Formula, Space group, Case, Functional, "ΔE_Cl* (MLFF energy and relaxation, not DFT-relaxed) [eV]", "MLIP adsorption energy of CO at the MLIP-relaxed geometry, without DFT relaxation [eV]", "Cl adsorption energy minus CO adsorption energy from a machine-learned potential (geometry optimised with that potential, not DFT) [eV]"
AlCa3As3, "Pnma, no. 62", (100) surface, "learned potential, on a structure that it relaxed and DFT didn't", -1.88, -0.35, -1.53